zirconium silicide ZrSi₂ [Cmcm], vacancy-assisted zinc migration, on Si's site, paired with a vacancy of Si, axes c < a < b
functional: r²SCAN
Bader charge of Zn in the lowest-energy configuration: -0.18 e
magnetic moment of Zn in the lowest-energy state: 0 μB
relaxation volume in the lowest-energy state: -4.0 Å³
shortest Zn–Si interatomic distance in the most stable configuration: 2.58 Å
shortest Zn–Zr interatomic distance in the most stable configuration: 2.87 Å